DFT results

As2 Cd1 Hf1 O8 (I-4m2, No. 119), -1.6% biaxial strain in the (001) plane | DFT-PBEsol | strain normal to the (001) plane: 1.112 %
Cd2ZnTe3 (I-4m2), -1% biaxial strain in the (001) plane | DFT-PBE | strain normal to the (001) plane: 1.200 %
chalcopyrite ZnGeP2, -3% biaxial strain in the (001) plane | DFT-r2SCAN | strain normal to the (001) plane: 2.647 %
Sr2RuNbO6 (I4/m), +1.6% biaxial strain in the (001) plane | DFT-PBEsol | strain normal to the (001) plane: -0.991 %
Co1 Fe7 Ni5 Pd1 (P4mm, No. 99), -1.5% biaxial strain in the (001) plane | DFT-PBEsol | strain normal to the (001) plane: 1.701 %
Cr2 Si2 Th1 (I4/mmm, No. 139), +3% biaxial strain in the (001) plane | DFT-PBEsol | strain normal to the (001) plane: -2.663 %
As1 Ca2 Rb2 Sb1 (P4mm, No. 99), +0.5% biaxial strain in the (001) plane | DFT-PBEsol | strain normal to the (001) plane: -0.437 %
Li4 N2 Sr1 (I41/amd, No. 141), -1.5% biaxial strain in the (001) plane | DFT-PBEsol | strain normal to the (001) plane: 0.629 %